cubic (SF3)(BF4) in No. 195, element: S
functional: the Bethe-Salpeter equation for an X-ray absorption spectrum (on r2SCAN's bands)
σ_abs at the first S K-edge XAS peak (BSE): 1.47 Mb

orthorhombic SiS2F12 in No. 58
functional: the Bethe-Salpeter equation for an X-ray absorption spectrum (on r2SCAN's bands)
σ_abs at the first S K-edge XAS peak (BSE): 1.50 Mb

orthorhombic SO2 in No. 41
functional: the Bethe-Salpeter equation for an X-ray absorption spectrum (on r2SCAN's bands)
σ_abs at the first S K-edge XAS peak (BSE): 0.56 Mb

monoclinic SOF2 in No. 8
functional: the Bethe-Salpeter equation for an X-ray absorption spectrum (on r2SCAN's bands)
σ_abs at the first S K-edge XAS peak (BSE): 0.70 Mb